[GAM] Ta2RuCu [Cmmm]: cell volume per atom = 15.6 Å^3/atom
[r2SCAN+D3(BJ)-ATM] Li2AgAuS2 [C2/m]: static dielectric constant κ = 9.0
[HSE06] TiVAl2 [I4/mmm]: mean density of states in a window of roughly ±0.2 eV centred on EF = 0.408 states/eV per atom, average band velocity magnitude at EF = 4.751 10⁵ m/s
[r²SCAN] ScWB2 [Amm2]: electron-phonon resistivity at 300 K = 15.8 micro-ohm cm